Simulation summary

When a defect pair of a substitutional C impurity at the S site and a substitutional C impurity at the S site in tungstenite (tungsten disulfide) (No. 194) (2H polytype, at the measured lattice, charge 0, atom: S with 3 W at 2.40 Å, 3.2 Å from the defect) is calculated with r2SCAN, the Bader charge of S (ground state) is -0.70 e and the change in the Bader charge of S (from the perfect crystal) is -0.01 e.
We ran DD-PBE0 on HSE06 geometries on a defect pair of a substitutional C atom and a C interstitial defect in diamond cubic silicon (charge 0, spin 1, about D2d symmetry, nucleus: Si with 4 Si at 2.35 Å, 5.49 Å from the atom with the most spin, mean of 8 alike) and found that its net spin on the atom (in its Voronoi cell) is 0.013 electrons.
We ran rev-vdW-DF2 on the reaction SiF2N(CH3)2* → N(CH3)2* + SiF2* on Si-terminated IrSi(011) (axes b < a < c) (remark: this method missed its lab check) and found that its activation barrier from the adsorbed reactant is 0.54 eV.
We ran r2SCAN+rVV10 on polar orthorhombic (Pca21) HfO2 with Yb on 18.8% of the cation sites and compensating vacancies on 4.69% of the O sites (stress-free, one quasi-random Hf26Yb6O61 cell, uniform polarization reversal through the tetragonal structure) (remark: not checked against measurements; the polar phase is strongly distorted; a more distorted form of the stress-free polar phase is lower; the tetragonal structure is distorted; the reversed state isn't stable) and found that its barrier to reach the tetragonal phase is 19.8 meV per formula unit.